Q: What does DFT (r2SCAN) give for the (11-21) surface of MnCoAs (P-62m)?
A: The surface energy is 0.98 J/m2.

Task: estimate the DFT (r2SCAN) result for the (10-11) surface of Hf2ZrNi9 (R-3m) (no spin).
Answer: surface energy 2.50 J/m2

Task: estimate the DFT (r2SCAN) result for a (11-20)-oriented Al6CuFe2Pd3 surface (P-3m1).
Answer: surface energy 1.46 J/m2

Task: estimate the DFT (r2SCAN) result for a (22-1)-oriented MoNaO6Si2 surface (C2/c).
Answer: surface energy 1.37 J/m2

Task: estimate the DFT (r2SCAN) result for a (111)-oriented Al3MnN4 surface (Cm) (remark: may be polar).
Answer: surface energy 1.94 J/m2

Q: What does r2SCAN+rVV10 give for the (331) surface of MgPdTe (F-43m)?
A: The surface energy is 0.94 J/m2.

Q: What does DFT (r2SCAN) give for the (10-11) face of quartz (O2Si) (P3121)?
A: The surface energy is 1.26 J/m2.
In experiments on it, the surface energy is 0.5 J/m² (quartz, (10-11) face, 77 K).

Q: What does DFT (r2SCAN) give for a (41-50)-oriented Ba2IrMgO6 surface (P63mc)?
A: The surface energy is 0.99 J/m2.

Q: What does r2SCAN+rVV10 give for the (112) surface of MgB2C2 (Cmce)?
A: The surface energy is 2.04 J/m2.

Task: estimate the r2SCAN+rVV10 result for a (0001)-oriented Al3BiTe3 surface (R-3m).
Answer: surface energy 0.13 J/m2

Task: estimate the r2SCAN+rVV10 result for a (10-10)-oriented AsF5 surface (P63/mmc).
Answer: surface energy 0.10 J/m2

Q: What does r2SCAN+rVV10 give for a (110)-oriented CsCl-type SrTe surface?
A: The surface energy is 0.52 J/m2.

Task: estimate the DFT (r2SCAN) result for a (110)-oriented N2ZnZr surface (Pna21) (remark: may be polar).
Answer: surface energy 1.68 J/m2

Task: estimate the DFT (r2SCAN) result for a (331)-oriented F6Fr3Sc surface (Fm-3m).
Answer: surface energy 0.28 J/m2

Q: What does DFT (r2SCAN) give for the (013) surface of CoSi (P21/c) (no spin)?
A: The surface energy is 2.04 J/m2.

Task: estimate the DFT (r2SCAN) result for a (041)-oriented B2Mn3 surface (Cmmm).
Answer: surface energy 2.26 J/m2

Task: estimate the r2SCAN+rVV10 result for a (010)-oriented CdSe2Tl2 surface (Ibam).
Answer: surface energy 0.26 J/m2

Task: estimate the DFT (r2SCAN) result for the (11-20) surface of VCrAl (P-3m1).
Answer: surface energy 2.16 J/m2

Q: What does r2SCAN+rVV10 give for a (11-21)-oriented Nb3Te6Ti surface (P6322)?
A: The surface energy is 0.91 J/m2.

Task: estimate the DFT (r2SCAN) result for a (120)-oriented CMnV surface (P21212).
Answer: surface energy 2.51 J/m2

Q: What does r2SCAN+rVV10 give for the (041) surface of FrNdCdPo3 (Cmcm)?
A: The surface energy is 0.43 J/m2.

Q: What does DFT (r2SCAN) give for a (11-2)-oriented monoclinic CrS surface?
A: The surface energy is 0.63 J/m2.

Task: estimate the DFT (r2SCAN) result for a (120)-oriented AsFeTe surface (P21212) (spin-unpolarized).
Answer: surface energy 1.01 J/m2

Task: estimate the DFT (r2SCAN) result for a (010)-oriented Be4Mn4Nb3Sc surface (Pmm2).
Answer: surface energy 2.29 J/m2